RuCoNiAl₃ in P4mm ((001) plane strained biaxially by -1%) was studied in r2SCAN meta-GGA, where its perpendicular strain ε⊥ along the (001) normal equals 0.757 %.

TaFePtPd in I4̄m2 ((001) plane strained biaxially by +1%) was studied in r2SCAN meta-GGA, where its perpendicular strain ε⊥ along the (001) normal equals -1.084 %.